Simulation summary

Within PBEsol, the (110) surface of MgCd2ZnS2O2 (Amm2) (8.7 Å film) is found to have a conduction band minimum below the vacuum level of 4.43 eV.

The (010) surface of SiGe (Imm2) (3.9 Å film, hydrogen-capped) was studied in PBEsol, where its conduction band minimum below the vacuum level equals 3.01 eV.

Neutral V_{Sc} (site 2 of 2) in ordered Sc0.5In0.25Al0.25N (Cm) (32-atom simulation cell) was studied in PBE, where its average displacement of first-nearest-neighbor atoms away from the defect site equals 0.127 Å and its maximum host-atom displacement equals 0.162 Å.

Within PBE, ordered Al0.5In0.5GaO3 (R3) is found to have an elastic constant C33 of 291.0 GPa, an elastic constant C44 of 72.00 GPa, a maximum phonon frequency at Γ (simulation cell) of 648.2 cm-1, a mixing enthalpy with respect to R3 AlGa3O6 and R3 AlIn3O6 of 12.79 meV atom⁻¹, a Hill-averaged Poisson ratio of 0.298 and an aggregate compressional wave velocity V_P of 7.054 km/s.